DFT results

At the DFT (PBEsol) level, the cobalt impurity atom on the (111) facet of copper (Cu) [Fm-3m] (unreconstructed, with the B step (close-packed, with a triangular microfacet), on the vicinal (332) surface with terraces 11.7 Å wide, one Co per 7.6 Å of step, with Co in place of a top-layer Cu atom in the terrace's middle) shows a local magnetic moment on Co of 1.3 μ_B.
According to hybrid DFT (HSE06), Gd on Si's site in alpha-Si3N4 [P31c] (on the 6c site with 4 N neighbours at a mean 1.74 Å) (remark: a charge may not be stable; the carriers may be the host's own; not checked against measurements) has a lower limit of the stable charge states of -5 e.
According to PBEsol on HSE06 geometries, a complex of substitutional silicon on the lanthanum site and substitutional fluorine on the oxygen site in A-lanthanum oxide (charge +1, spin 1/2, on the O site with 6 La at a mean 2.73 Å, about C1 symmetry, nucleus: O with 4 La at 2.32 to 2.43 Å, 4.57 Å from the atom with the most spin) (remark: this charge is never the stable one; the cell is far too small for this state) has a ¹⁷O isotropic hyperfine coupling constant of -0.31 MHz, an anisotropic ¹⁷O hyperfine coupling constant b (A∥ = a + 2b) of -3.27 MHz, an oxygen-17 quadrupole coupling constant (QCC) of 0.83 MHz and a Voronoi spin population of the atom of 0.068 electrons.
According to ωB97X-D3(BJ), the reactant complex of the gas-phase ligand exchange Sc(CH3)2Cl + Al(CH3)3 → Sc(CH3)3 + Al(CH3)2Cl (singlet) has a molar entropy at 298 K and 1 bar referenced to the isolated reactants of -212.8 J/(mol K), an additional inter-reactant Sc–Al bond distance of 2.79 angstrom, a Sc-Al Mayer bond order (extra bond between the reactants) of 0.17, an additional inter-reactant C–Al bond distance of 2.11 angstrom, a C-Al Mayer bond order (extra bond between the reactants) of 0.58 and a Hirshfeld charge of the first reactant fragment of 0.00 e.
According to HSE06 at r2SCAN's lattice, a complex of substitutional silicon on the aluminum site and substitutional silicon on the aluminum site in theta-alumina (charge -2, Cs symmetry, local vibrational mode: the only one, mainly a stretch of O-Si) (remark: its lab check passed, but had no case like this; may lie within the host's longitudinal optical band) has a harmonic wavenumber of 1009 cm⁻¹.
According to DFT-LDA, Ba-doped polar orthorhombic Hf₀.₅Zr₀.₅O₂ (Pca2₁) with Ba on 3.12% of cation sites and charge-compensating vacancies on 1.56% of O sites (clamped to the polar phase's (001) plane at -2% biaxial strain, in its own lowest orientation, one quasi-random Zr16Hf15BaO63 cell) (remark: not checked against measurements) has a calculated bandgap energy (counting any defect levels) of 3.8 eV.
According to optB88-vdW//rev-vdW-DF2, the reaction Sc(N(CH3)2)3* → Sc(CH3NCH2)(N(CH3)2)2* + H* on Al/Sc-terminated Al3Sc(111) precovered with 5.4 C2H5 per nm² (2.03 nm² cell) (remark: the same calculation in rev-vdW-DF2 missed its lab check on clean surfaces' barriers; the barrier may be too high, as the path starts above the reactants' lowest state; it binds differently on the clean surface) has an ETS(covered) − ETS(clean), both relative to the gas phase of 2.16 eV.
At the DFT (r2SCAN) level, a Ga atom (bonded to 4 O; 3.60 Å from the defect) at an O vacancy (charge 0; the missing O was bonded to 3 In; nearest metals In at 1.4 Å, In at 2.1 Å, In at 2.2 Å, Ga at 3.1 Å and Zn at 3.3 Å) in amorphous In-Ga-Zn oxide (In:Ga:Zn = 2:3:1) (remark: such values missed their lab check; a learned potential made the glass) shows a quadrupole interaction constant C_Q of the ⁷¹Ga nucleus of -13.7 MHz and an EFG asymmetry parameter η of 0.57.
At the r2SCAN-D4/SMD//B3LYP-D4 level, the aqueous cleavage of the Si-H bond of Si-H at a corner of a ten-atom cage cut from silicon and capped with H, as on a (111) face (a cluster model of silicon) by F⁻ with NH4⁺ (3 further explicit waters, etchant at 1 mol/L, its parts already together, associative path) (remark: this method missed its lab check) shows a Gibbs free energy barrier at 25 °C (largest rise from the reactants or any preceding minimum) of 119.3 kJ/mol and a log10 of the pseudo-first-order Eyring rate constant per bond in s⁻¹ at 25 °C and 1 mol/L preassociated etchant of -8.1.
According to DFT (r2SCAN), Bi at the [-111] Σ13 (431) symmetric tilt grain boundary in bcc Mo (one solute atom per 1.01 nm²) (remark: only its sign was checked against measurements) has a solute-induced change in the work of separation per solute atom in the Rice-Wang model, lowest-energy site on either fracture surface (negative = embrittling) of -3.33 eV and a change in ideal work of separation per area, solute in its most stable free-surface site on either side of -0.53 J m⁻².
At the PBE0-D3(BJ) on r2SCAN+rVV10 geometries level, the reaction La-O + HBr → La-Br + H-O of one molecule with one La-O bond in glassy La₂Si₂O₇ (at one 2.52 Å bond picked as typical, with the attacked La bonded to 8 O, and the leaving O to 1 Si and 3 La at angles of 96°, 113° and 125° to the bond) (remark: the same calculation in r2SCAN+rVV10 missed its lab check on reaction energies; a learned potential made the glass; other bonds change too; the search is unsure in glasses with a metal; the molecule falls apart with no barrier; the attacked bond doesn't fully break) shows an energy change on reaction, starting from the free gas and the gas-free glass (negative when favoured) of 0.43 eV.
According to LAK on r2SCAN geometries, an H atom (neighbours Ga at 1.61 Å (which has 3 O), In at 2.07 Å (4 O); nearest O at 2.50 and 2.54 Å) at an O vacancy holding two H (charge 0; as two H on metals; the missing O was bonded to 1 In, 1 Ga and 1 Zn; nearest metals Ga at 1.8 Å, Zn at 1.9 Å, In at 2.2 Å, Ga at 3.2 Å and Ga at 3.5 Å) in amorphous mixed oxide of indium, gallium and zinc in the atomic proportions 3:2:1 (remark: such values missed their lab check, which had only other elements; a learned potential made the glass) has a C_Q(²H) of 0.071 MHz and an EFG asymmetry parameter η of 0.24.
According to hybrid DFT (HSE06), Brᵢ diffusion in tetragonal germanium dioxide (path: the lowest for long-range travel, charge -1) (remark: not checked against measurements) has a diffusion barrier of 1.02 eV.
According to RPBE//r2SCAN+rVV10, a neutral Te atom on P's site in GaP(001) 2×2 surface under H coverage (one H on each dimer, 1.18 nm² cell) (remark: r2SCAN+rVV10 missed its lab check) has an energy change on moving the solute from the ninth to the third atomic layer (negative if favourable) of -0.57 eV, an E_seg from atomic layer 9 to atomic layer 5 (negative if favourable) of -0.09 eV and a segregation energy from the ninth to the seventh atomic layer (negative if favourable) of -0.09 eV.
According to DFT (r2SCAN), (Ga, Gd)-codoped w-AlN with Ga on 8.33% and Gd on 8.33% of cation sites (stress-free, one quasi-random Al40Ga4Gd4N48 cell, uniform polarization reversal through the layered hexagonal structure) has a switched charge density along c divided by two (Ps) of 128.1 μC/cm2.
At the LAK on r2SCAN geometries level, an In atom (bonded to 5 O; to 6 O without the defect; 2.58 Å from the defect) at an O vacancy with one H 2.1 Å away (charge -1; as H on metal; the missing O was bonded to 2 In and 2 Zn; the metals nearest to the vacant site are Zn at 1.7 Å, In at 2.0 Å, Zn at 2.3 Å, In at 2.6 Å and Zn at 2.6 Å) in In-Zn-O in the amorphous phase (In:Zn at. ratio 1:3) (remark: such values missed their lab check, which had only other elements; a learned potential made the glass; it may ionize in a larger cell; metals trap two of the electrons, and in HSE06 such forms are almost never as stable as charge +1) shows a ¹¹⁵In NQCC (C_Q) of 308 MHz.
At the RPBE on r2SCAN+rVV10 geometries level, the TiN/o-HfO₂/TiN stack in short circuit ((001)-oriented Pca2_1 film, Ti-terminated (111) electrodes) (8 cation planes thick, rock-salt TiN strained to fit the film, abrupt single-domain model, polarization counted from cubic fluorite, with 1/2 O removed for each outermost cation at its top interface, at the bottom electrode) (remark: the same calculation in r2SCAN+rVV10 missed its lab check; electrons in the film probably pin an interface's barrier; includes any change in the interface's bonding) shows an n-type SBH difference between polarization states (away from minus toward the electrode) of -0.26 eV.
According to hybrid DFT (HSE06), interstitial H near the interface of SiO2 on relaxed Si0.25Ge0.75(001) (2.8 Å into the amorphous SiO2 from interface 2, bonded to 1 Ge at charge +1, bonded to 1 H at charge -1) (remark: one site in one model; the defect moves or rebonds away from this site; its depth differs with its charge; this method missed its lab check) has a spacing of the (q/q−1) and (q+1/q) charge transition levels, U_eff = ε(q/q−1) − ε(q+1/q), at q = 0 of 0.13 eV.
According to ωB97X-D3(BJ), the product complex of the gas-phase protolysis Rh(CH2CHCHCH2)Cp + CH3CH2OH → Rh(CH2CHCHCH2)(CH3CH2O) + CpH (singlet) has a r_Rh–C (bond cleaved in the reaction) of 2.26 angstrom, a MBO(Rh–C) for the bond broken during the reaction of 0.95, a r_H–O (bond cleaved in the reaction) of 4.82 angstrom, a MBO(H–O) for the bond broken during the reaction of 0.00, a Rh–O distance (bond formed in the reaction) of 1.94 angstrom and a Mayer bond order for the rhodium–oxygen bond established in the course of the reaction of 0.65.
According to PBEsol on r2SCAN+rVV10 geometries, TiO₂ (anatase, 16 f.u.) with Ti partially replaced by 1 Y and 1 V (lowest arrangement found, stress-free, space group P1, the ideal anatase cell's axes a ≤ b) (remark: this method missed its lab check) has a clamped-ion permittivity ε∞,a of 6.42, a clamped-ion permittivity along the b axis of 6.56 and an optical permittivity ε∞ along c of 6.06.
According to LAK on r2SCAN geometries, an In atom (bonded to 5 O; 3.52 Å from the defect) at interstitial H (charge +1; as a hydroxyl; nearest metals Zn at 2.4 Å, In at 2.6 Å, Zn at 2.7 Å, In at 2.7 Å and In at 2.8 Å) in amorphous In-Zn oxide (In:Zn = 5:1) (remark: such values missed their lab check, which had only other elements; a learned potential made the glass) has a ¹¹⁵In NQCC (C_Q) of -173 MHz.
According to r2SCAN on HSE06 geometries, a complex of a silicon-on-hafnium antisite and a silicon-on-hafnium antisite in zircon-type hafnium silicate (charge +3, spin 3/2, about C1 symmetry, nucleus: Si with 4 O at 1.60 to 1.70 Å, 1.7 Å from the atom with the most spin) (remark: the isotropic part lacks core polarization) has an isotropic hyperfine constant a(²⁹Si) of 11.6 MHz and a ²⁹Si anisotropic hyperfine parameter b (with A∥ = a + 2b) of -0.32 MHz.
At the rev-vdW-DF2 level, Pd substituting for one Al atom at a depth of 2.2 Å in Al/Ir-terminated IrAl(110) (remark: this method missed its lab check on pure metals) shows a substitution energy E_sub (Pd on the Al site, elemental solid reference states) of 2.97 eV and a segregation energy E_seg with respect to the same type of site at a depth of 4.4 Å (negative if this site is favoured) of -0.09 eV.
At the HSE06 on r2SCAN geometries level, an O atom (bonded to 3 Ga; 2.94 Å from the defect) at an O vacancy (charge 0; the missing O was bonded to 2 Ga and 1 Zn; nearest metals Ga at 1.4 Å, Ga at 1.6 Å, Zn at 2.3 Å, Ga at 2.8 Å and Ga at 3.2 Å) in Ga-Zn-O in the amorphous phase (Ga:Zn at. ratio 5:1) (remark: such values missed their lab check; a learned potential made the glass) shows a ¹⁷O C_Q of 6.08 MHz.